Computed values

r²SCAN+rVV10 with HSE06 band edges run on As2Se3 in C2/m, Zn at an interstitial site (remark: a further charge may be stable; a lower state may be missing; this method missed its lab check) finished: highest stable charge state = 2 e, lowest stable charge state = 0.00 e
DFT-HSE06 run on GeSi3 in P-4m2, Zn on Ge's site, an ordered alloy (remark: a further charge may be stable; this method missed its lab check) finished: highest stable charge state = 0.00 e, lowest stable charge state = -2 e
DFT-HSE06 run on α-As2Te3 in C2/m, interstitial H (remark: a lower state may be missing; this method missed its lab check) finished: highest stable charge state = 1 e, lowest stable charge state = -1 e
DFT-HSE06 run on MgO, Au at an interstitial site (remark: a further charge may be stable; a lower state may be missing; this method missed its lab check) finished: highest stable charge state = 3 e, lowest stable charge state = -1 e
DD-RSH-CAM run on Si, H at an interstitial site (remark: this method missed its lab check) finished: highest stable charge state = 1 e, lowest stable charge state = -1 e
r²SCAN+rVV10 with HSE06 band edges run on InSb, substitutional Sn impurity at the In site (remark: this method missed its lab check) finished: highest stable charge state = 1 e, lowest stable charge state = 0.00 e
r²SCAN with HSE06 band edges run on GaAl7N8 in Cm, substitutional Sb impurity at the Ga site, ordered phase of the alloy finished: highest stable charge state = 2 e
r²SCAN+rVV10 with HSE06 band edges run on 2H-WSe2 in P6_3/mmc, C at an interstitial site (remark: a lower state may be missing; a charge may not be stable) finished: highest stable charge state = 1 e
DFT-HSE06 run on wurtzite GaN in P63mc, Sn on Ga's site (remark: this method missed its lab check) finished: highest stable charge state = 1 e, lowest stable charge state = 0.00 e
r²SCAN with HSE06 band edges run on ZnInGaO4 in R3m, Ti on In's site (remark: a further charge may be stable; this method missed its lab check) finished: highest stable charge state = 1 e, lowest stable charge state = 0.00 e
DD-RSH-CAM run on zinc blende GeSi in F-43m, substitutional F impurity at the Ge site finished: highest stable charge state = 1 e, lowest stable charge state = -1 e
DD-RSH-CAM run on 3C-SiC in F-43m, La on Si's site (remark: a further charge may be stable; this method missed its lab check) finished: highest stable charge state = 1 e, lowest stable charge state = -1 e